## Lu2HBr2 [R-3m]
r²SCAN+rVV10, from the optical spectrum results
plasma frequency ωp of the free electrons: 1.81 eV

## intermetallic Pd3Ag5Cd8 [Pmm2]
r²SCAN, from the optical spectrum results
plasma frequency ωp of the free electrons: 7.74 eV

## niobium triselenide [P2_1/m]
r²SCAN+rVV10, from the optical spectrum results
plasma frequency ωp of the free electrons: 4.69 eV

## intermetallic MgCu4Sn [F-43m]
r²SCAN, from the optical spectrum results
plasma frequency ωp of the free electrons: 4.27 eV

## intermetallic CaSn2Bi [P4/mmm], wavelength: 633, thickness: 10
PBE, from the optical spectrum results
plasma frequency ωp of the free electrons: 6.89 eV

## Mg5Ti2Si2C [P-3m1]
r²SCAN, from the optical spectrum results
plasma frequency ωp of the free electrons: 4.57 eV

## NaGa4 [I4/mmm], wavelength: 221, thickness: 10
r²SCAN, from the optical spectrum results
plasma frequency ωp of the free electrons: 5.62 eV

## lithium copper sulfide (LiCu3S8) [R-3], wavelength: 633, thickness: 10
PBEsol, from the optical spectrum results
plasma frequency ωp of the free electrons: 3.75 eV

## ZnBN [P-6m2]
r²SCAN+rVV10, from the optical spectrum results
plasma frequency ωp of the free electrons: 5.13 eV

## intermetallic HfIrSn4 [P4/nbm]
r²SCAN, from the optical spectrum results
plasma frequency ωp of the free electrons: 3.47 eV

## molybdenum tetrasulfide [R-3]
r²SCAN, from the optical spectrum results
plasma frequency ωp of the free electrons: 1.90 eV

## intermetallic HfRh [Pm-3m]
r²SCAN, from the optical spectrum results
plasma frequency ωp of the free electrons: 7.09 eV

## calcium bismuth iodide (CaBiI) [P4/nmm]
r²SCAN+rVV10, from the optical spectrum results
plasma frequency ωp of the free electrons: 5.24 eV

## rubidium palladium hydride (Rb3Pd2H5) [Immm]
r²SCAN+rVV10, from the optical spectrum results
plasma frequency ωp of the free electrons: 3.13 eV

## PdTl [Pm-3m]
r²SCAN, from the optical spectrum results
plasma frequency ωp of the free electrons: 6.99 eV

## LiCaAg [Pnma], wavelength: 350, thickness: 10
PBEsol, from the optical spectrum results
plasma frequency ωp of the free electrons: 4.17 eV

## half-Heusler NbCoSb
r²SCAN, from the optical spectrum results
plasma frequency ωp of the free electrons: 3.02 eV

## YNiAl2 [Cmcm]
r²SCAN, from the optical spectrum results
plasma frequency ωp of the free electrons: 3.93 eV

## intermetallic MgAuCd [I4mm], wavelength: 350, thickness: 10
PBEsol, from the optical spectrum results
plasma frequency ωp of the free electrons: 7.55 eV

## Li2AlB4 [R-3m]
r²SCAN, from the optical spectrum results
plasma frequency ωp of the free electrons: 5.59 eV

## intermetallic PtInAl [R-3m]
r²SCAN, from the optical spectrum results
plasma frequency ωp of the free electrons: 7.65 eV

## intermetallic MgCuIn [P6_3/mmc], wavelength: 250, thickness: 10
PBEsol, from the optical spectrum results
plasma frequency ωp of the free electrons: 7.36 eV

## Ta7O15 [I-4m2]
r²SCAN+rVV10, from the optical spectrum results
plasma frequency ωp of the free electrons: 4.19 eV

## rhenium technetium phosphide (ReTcP) [Pnma]
r²SCAN, from the optical spectrum results
plasma frequency ωp of the free electrons: 4.12 eV

## niobium indium carbide (Nb2In7C) [R-3m], wavelength: 1240, thickness: 10
r²SCAN, from the optical spectrum results
plasma frequency ωp of the free electrons: 5.24 eV

## intermetallic Rb2Cd3SnBi4 [P-4m2]
r²SCAN+rVV10, from the optical spectrum results
plasma frequency ωp of the free electrons: 1.92 eV

## barium magnesium germanide (Ba2MgGe2) [P4/mbm]
r²SCAN+rVV10, from the optical spectrum results
plasma frequency ωp of the free electrons: 2.18 eV

## hafnium palladium nitride (Hf3PdN) [Cmcm]
r²SCAN+rVV10, from the optical spectrum results
plasma frequency ωp of the free electrons: 3.35 eV

## zirconium diarsenide [Pnma]
r²SCAN+rVV10, from the optical spectrum results
plasma frequency ωp of the free electrons: 1.88 eV

## Sc4S5 [I4/m]
r²SCAN, from the optical spectrum results
plasma frequency ωp of the free electrons: 3.85 eV

## intermetallic PdPtIn2 [Fm-3m], wavelength: 800, thickness: 10
PBEsol, from the optical spectrum results
plasma frequency ωp of the free electrons: 7.63 eV

## barium mercury indium germanide (BaHg4In2Ge2) [P4/mmm], wavelength: 532, thickness: 10
PBEsol, from the optical spectrum results
plasma frequency ωp of the free electrons: 5.18 eV